Simulation summary

DFT-PBEsol predicts that Ni substituting for Rh in MoRh in R-3m (under -1% of biaxial strain in the (0001) plane ({111} on the underlying cubic axes), 1 in 16) has a DOS near EF (about ±0.4 eV) of 0.960 states/eV per atom.
r2SCAN+SOC gives Th4AsP3 in Im-3m a DOS near EF (about ±0.4 eV) of 0.660 states/eV per atom.
DFT-PBEsol predicts that Ag3In4Sb in Pm, no. 6 has a DOS near EF (about ±0.4 eV) of 0.355 states/eV per atom.
DFT-PBEsol gives Cr in Im-3m (remark: doubtful) a DOS near EF (about ±0.4 eV) of 0.728 states/eV per atom, a directionally averaged bare plasma frequency of 7.357 eV and a direction-averaged ρλ of 5.705 10⁻¹⁶ Ω m².
DFT-PBE gives Ni3Pd2 in I4/mmm, no. 139 a DOS near EF (about ±0.4 eV) of 1.509 states/eV per atom, a spin polarization around the Fermi energy of -63.34 % and a largest local spin magnetic moment μ_spin of 0.771 μB.
DFT-PBE predicts that neutral V_C (site 4 of 4) in C3Ta2Zr in Pmmm, no. 47 (24-atom supercell) has a DOS near EF (about ±0.4 eV) of 0.268 states/eV per atom.
DFT-r2SCAN gives Zn_Cu in Cu3InO2 in R-3m, no. 166 (1/12 substitution) a DOS near EF (about ±0.4 eV) of 0.162 states/eV per atom.
DFT-r2SCAN predicts that MgCu2-type HfMo2 has a DOS near EF (about ±0.4 eV) of 0.527 states/eV per atom.
DFT-PBE predicts that AuGa2 in I4/mcm, no. 140 has a DOS near EF (about ±0.4 eV) of 0.346 states/eV per atom.
DFT-r2SCAN predicts that neutral Sn_i in As3Sn4 in R-3m, no. 166 (28-atom supercell) has a DOS near EF (about ±0.4 eV) of 0.307 states/eV per atom.
DFT-r2SCAN predicts that a Zn-on-B substitution (site 3 of 5) in GaB$_5$P$_3$As$_3$ in P3m1, #156 (1 in 15) has a DOS near EF (about ±0.4 eV) of 0.058 states/eV per atom.
DFT-PBE predicts that AsHf2PRu2 in P-6, no. 174 has a DOS near EF (about ±0.4 eV) of 0.470 states/eV per atom.